compound	symmetry	functional	relative total energy (P63/m phase taken as zero) [meV per atom]
willemite-II Si3N4	I-43d	GGA-PBEsol	84.00